First-principles data

1. rock-salt MgO, defect pair of titanium substituting for magnesium and an oxygen-site vacancy (Ti_Mg–V_O), charge 0, spin 1, about C4v symmetry, nucleus: Mg with 5 O at 2.09 to 2.12 Å, 2.9 Å from the atom with the most spin, mean of 4 alike: HSE06 (remark: the isotropic part lacks core polarization) ²⁵Mg HFC principal component A_ii (smallest in magnitude) -1.02 MHz, ²⁵Mg principal hyperfine coupling constant of intermediate magnitude -1.10 MHz, ²⁵Mg principal hyperfine coupling constant of largest magnitude -2.44 MHz
2. diamond (C), defect pair of beryllium on a lattice site and magnesium on a lattice site (Be_C–Mg_C), charge 0, spin 1, about C3v symmetry, nucleus: Mg with 1 Be at 1.90 Å and 6 C at 2.00 to 2.18 Å, part of the defect, 2.0 Å from the atom with the most spin: HSE06 (remark: the isotropic part lacks core polarization) ²⁵Mg HFC principal component A_ii (smallest in magnitude) 11.1 MHz, ²⁵Mg principal hyperfine coupling constant of intermediate magnitude 11.1 MHz, ²⁵Mg principal hyperfine coupling constant of largest magnitude 15.9 MHz
3. wurtzite AlN (space group P63mc), defect pair of magnesium substituting for aluminum and a nitrogen-site vacancy (Mg_Al–V_N), charge +1, spin 1/2, about Cs symmetry, nucleus: Mg with 3 N at 1.99 to 2.01 Å, part of the defect, 3.33 Å from the atom with the most spin: HSE06 (remark: the isotropic part lacks core polarization) ²⁵Mg HFC principal component A_ii (smallest in magnitude) -5.77 MHz, ²⁵Mg principal hyperfine coupling constant of intermediate magnitude -5.83 MHz, ²⁵Mg principal hyperfine coupling constant of largest magnitude -11.4 MHz